Zr2CrZn in P4/mmm; r2SCAN+SOC; calculated band gap: 0.00 eV
Zr$_4$MoGe$_3$ in I4/mcm, no. 140; HSE06 hybrid DFT; average volume per atom: 18.3 Å^3/atom
MnPd$_{14}$Au in P4/mmm, no. 123, Cu$_\text{Pd}$ (site 3 of 5), 1 of 28 replaced; HSE06 hybrid DFT; density of electronic states g(E) within roughly 0.4 eV on either side of the Fermi level: 0.554 states/eV per atom; spin polarization near the Fermi level: -59.95 %; maximum spin magnetic moment on a single atom: 4.483 Bohr magnetons
Sn7Ge2Si7 in P2; r2SCAN+SOC; density of electronic states g(E) within roughly 0.4 eV on either side of the Fermi level: 0.036 states/eV per atom